ordered Hf₀.₅Zr₀.₅Se₁.₅Te₀.₅ (#6), neutral Se antisite on the Te site (Se(Te)) (next to 1 Hf and 2 Zr), 24-site supercell, all Δμ = 0 relative to the elemental phases by LDA (remark: doubtful: it includes the strain energy of another functional's geometry) → energy of formation -0.60 eV
BiAs₃ (#166), neutral Bi vacancy (V(Bi)), supercell size: 32 atoms, chemical potential limit: As-rich by r2SCAN (remark: doubtful: it relaxed to a cell whose proportions differ from the given one's by over 8%) → energy of formation 1.39 eV